Simulation summary

Crystal  Space group  Case  Functional  Remark  Result
BaV(PO4)2  C2/m  -  r²SCAN+U  without LO-TO splitting  highest zone-center phonon 1168 cm⁻¹
Ta3SBr7  Cm  at 300 K  r²SCAN+rVV10  -  frequency below which heat is carried in 100 nm grains (50%) 42 cm-1; frequency below which heat is carried in 100 nm grains (90%) 111 cm-1
cubic caesium cadmium chloride  -  hole-type charge carriers  HSE06 with spin–orbit coupling  -  Seebeck coefficient at 300 K (doping 1e+18 per cm³) 652 μV/K; Seebeck coefficient at 300 K (doping 1e+19 per cm³) 453 μV/K; Seebeck coefficient at 300 K (doping 1e+20 per cm³) 255 μV/K; Seebeck coefficient at 300 K (doping 1e+21 per cm³) 70 μV/K
KNa2P3O9  P-1  -  r²SCAN  -  rms displacement along one axis at 298 K (K) 0.152 Å; rms displacement along one axis at 298 K (Na) 0.137 Å; rms displacement along one axis at 298 K (P) 0.107 Å; rms displacement along one axis at 298 K (O) 0.128 Å
CaScAlSiO6  C2  -  r²SCAN  -  isochoric specific heat at 298 K 0.723 J/(g K)
MgCd2ZnO4  Imma  conduction electrons  HSE06 with spin–orbit coupling  -  highest power factor over relaxation time (300 K) 1.9 ×10¹⁰ W/(m K² s); highest power factor over relaxation time (600 K) 5.4 ×10¹⁰ W/(m K² s); highest power factor over relaxation time (900 K) 9.7 ×10¹⁰ W/(m K² s)
Ag2MnCr2S6  C2/m  -  r²SCAN  -  isochoric specific heat at 298 K 0.430 J/(g K)
Mg2SnSe4  Pnma  -  r²SCAN+rVV10  -  formation energy -1.0 eV per atom
AgPSe2  P212121  -  r²SCAN+rVV10 and r²SCAN  -  largest longitudinal e 0.04 C/m²; largest longitudinal d 2.4 pC/N; largest shear d 6.1 pC/N; size of hydrostatic d 0.0 pC/N; largest longitudinal g 27.8 mV m/N; largest thickness coupling k2 0.1 %
uranium nitride chloride  P4/nmm  T = 300 K  r²SCAN  -  frequency below which heat is carried in 100 nm grains (50%) 111 cm-1; frequency below which heat is carried in 100 nm grains (90%) 432 cm-1
Y2Ag2TeSe3  Cm  hole-type charge carriers  r²SCAN with spin–orbit coupling  -  Seebeck coefficient at 300 K (doping 1e+18 per cm³) 392 μV/K; Seebeck coefficient at 300 K (doping 1e+19 per cm³) 203 μV/K; Seebeck coefficient at 300 K (doping 1e+20 per cm³) 68 μV/K; Seebeck coefficient at 300 K (doping 1e+21 per cm³) 40 μV/K
CuMn2(PO4)3  P-1  -  r²SCAN+U  -  rms displacement along one axis at 0 K (Cu) 0.045 Å; rms displacement along one axis at 0 K (Mn) 0.038 Å; rms displacement along one axis at 0 K (P) 0.039 Å; rms displacement along one axis at 0 K (O) 0.060 Å
Ba3Ir2H12  P-3m1  electrons  HSE06 with spin–orbit coupling  -  Seebeck coefficient at 900 K (doping 1e+18 per cm³) -750 μV/K; Seebeck coefficient at 900 K (doping 1e+19 per cm³) -552 μV/K; Seebeck coefficient at 900 K (doping 1e+20 per cm³) -353 μV/K; Seebeck coefficient at 900 K (doping 1e+21 per cm³) -156 μV/K
Nb(S2)(P2S6)  Cmce  -  r²SCAN and r²SCAN+rVV10  -  electronic permittivity 4.77; ionic permittivity 1.19; refractive index 2.18; birefringence 0.497; reflectance below the gap 0.138; electronic polarisability 37.3 Å³ per formula unit
TlDySe2  R-3m  at 300 K  r²SCAN+rVV10  -  lattice thermal conductivity within one 100 nm grain (a) 1.4 W/(m K); lattice thermal conductivity within one 100 nm grain (b) 1.4 W/(m K); lattice thermal conductivity within one 100 nm grain (c) 0.84 W/(m K)
Nb2Pd3Se8  Pbam  -  r²SCAN  -  static dielectric constant 15